| crystal | space group | system | method | remark | substitution energy [eV] |
|---|---|---|---|---|---|
| MoNb2Se2Te4 | #156 | Cl_Se (site 1 of 2), 1 out of 8 | DFT-LDA | doubtful: it includes the strain energy of another functional's geometry | 0.30 |
| MgSc2CSb | P2/m | Si substituting for C, 1 in 6 | vdW-DF-C09 | doubtful: it includes the strain energy of another functional's geometry | 2.24 |
| TaSi2 | #153 | Cu_Ta, 1 out of 9 | HSE06 hybrid DFT | doubtful: it includes the strain energy of another functional's geometry | 3.58 |
| clausthalite (PbSe) | - | Zn_Pb, 1 out of 16 | r²SCAN+rVV10 | - | 0.58 |
| Y5Ge3 | P63/mcm | Sn substituting for Ge, 1 in 12 | r2SCAN meta-GGA | - | 0.33 |
| Cu2CdGeSe2Te2 | Fmm2 | Br substituting for Te, 1 in 8 | r2SCAN meta-GGA | - | -0.04 |
| Al5W | #182 | Au_Al (site 1 of 3), 1 out of 30 | DFT (PBEsol) | - | 0.82 |
| GaIn4P3Sb2 | #22 | Se_Sb, 1 out of 6 | r²SCAN+SOC | doubtful: it includes the strain energy of another functional's geometry | -0.41 |
| MgLa2NbO6 | R-3 | N substituting for O, 1 in 18 | DFT (PBEsol) | - | 2.13 |
| AgBC4N4 | #215 | P_N, 1 out of 16 | HSE06 hybrid DFT | - | 1.62 |
| Pd2LaF8 | #12 | Ag_Pd, 1 out of 6 | r2SCAN meta-GGA | - | 0.93 |
| Pt3TiTe8 | #164 | Rh_Pt (site 1 of 2), 1 out of 12 | HSE06+D3(BJ) | - | -0.68 |